We ran r²SCAN+rVV10//rev-vdW-DF2 on CoCp(CO)2 adsorbed on Co/Si-terminated CoSi(100) precovered with 5.1 I per nm² (simulation cell of 1.56 nm² in the surface plane) (remark: the slab's lower magnetic state isn't used; a rough estimate, and no saddle) and found that its energy required to push the molecule through the adsorbed layer, relative to the gas is 1.26 eV.